Computed values

formula	symmetry	system	functional	remark	result	lab value
amorphous SiO2 with 2.1 OSiMe3 and 2.1 OH per nm²	-	O atom (in C2H4O2; bonded to C, and to Si of the surface) of reacted acetic acid (turned into C3H7O2 (with CH3 from the slab, on Si)), coverage 0.69 × 10¹⁴ cm⁻²	r2SCAN+rVV10	one small patch, and a learned potential made the glass; the surface is metastable, as it has a lower form; other products may be lower	internuclear distance of the oxygen-carbon bond 1.43 angstrom; adsorbate–surface O–Si bond length 1.64 angstrom; height along the surface normal, measured from the adsorbate-free slab's topmost heavy atom -0.7 angstrom	-
tetragonal Pt₂Si	I4/mmm, No. 139	(001) surface, outer planes as cut: Si/Pt2/Si/Pt2 at depths of 0.0/1.5/3.0/4.5 Å, axes: 4.0 × 4.0 × 6.0 Å	r2SCAN+rVV10//rev-vdW-DF2	not checked against measurements	workfunction 5.03 eV	Pt2Si (I4/mmm): work function 5.6 eV
amorphous In-Ga-Zn oxide (In:Ga:Zn = 2:1:3)	-	O atom (bonded to 1 In and 3 Zn; 3.30 Å from the defect) at an O vacancy holding one H (charge +1; as H on metal; the missing O was bonded to 1 In and 2 Zn; nearest metals Zn at 2.0 Å, Zn at 2.2 Å, In at 2.5 Å, Zn at 3.0 Å and In at 3.1 Å)	r2SCAN meta-GGA	such values missed their lab check; a learned potential made the glass	¹⁷O quadrupolar coupling constant C_Q -1.93 MHz; quadrupolar asymmetry parameter ηQ 0.43	-
amorphous Si3N4 with 4.3 NH2 and 4.3 NH per nm²	-	reaction N-H* + HfCl4 → N-HfCl3* + HCl at a full inhibitor layer of trichloro(propyl)silane (bound by Si(nPr)Cl3 + H* → SiC3H7Cl2* + HCl; 2.6 per nm²), 1.16 nm² cell, gas at 10 Pa	transition-state theory on HSE06-D3(BJ)//r2SCAN+rVV10	not checked against measurements; an unconfirmed saddle; its edge-sharing tetrahedra may be unusually reactive; one patch of a glass that a learned potential made; the slab has a lower form; with estimated vibrations	Arrhenius activation energy for reaction from the adsorbed state (250 °C) 1.95 eV; log10 of the surface reaction rate constant relative to the adsorbed state, k in s⁻¹, T = 250 °C -5.7; base-10 logarithm of the reverse rate coefficient in s⁻¹ at 250 °C 3.4; decadic logarithm of the reaction probability per incident molecule at 250 °C -17.2	-
hexagonal NbSi₂	P6₂22, No. 180	free-standing (0001) nanofilm (thickness 0.22 nm), 1 atom thick, at 300 K, current in the [112̄0] direction	PBEsol on rescaled r2SCAN geometries	not checked against measurements; another spin state competes	ballistic conductance per width G/W at -0.2 eV relative to the Fermi level 4.97 G₀/nm; ballistic conductance per width G/W at -0.1 eV relative to the Fermi level 5.63 G₀/nm; ballistic conductance per width G/W at +0.1 eV relative to the Fermi level 4.81 G₀/nm; ballistic conductance per width G/W at +0.2 eV relative to the Fermi level 4.20 G₀/nm	-
MoOCl* dissociation to MoCl* + O* at the (321) surface of molybdenum	-	-	r2SCAN+rVV10//rev-vdW-DF2	the same calculation in rev-vdW-DF2 missed its lab check	activation energy from the adsorbed reactant 0.54 eV	-
clean 2×1-reconstructed Si(001) surface	-	band of the wag of SiH2 bonded to Ge and Si (mixed with the twist of SiH2 bonded to Ge and Si; one mode per cell) at the reacting site after the step Si2H6(g) → Si2H5* + H* (at the two atoms of one dimer (bare Si and bare Ge)), 2.4 nm² surface cell	rev-vdW-DF2	not checked against measurements; the product may have lower forms	IR band intensity per simulation cell (electric field along the surface normal) 2.9 km/mol	-
the reaction MoOI2* → MoOI* + I* on Si-terminated tetragonal MoSi2(112)	-	-	RPBE//rev-vdW-DF2	this method puts whole depositions too far uphill	ΔrE for separately adsorbed species -0.73 eV	-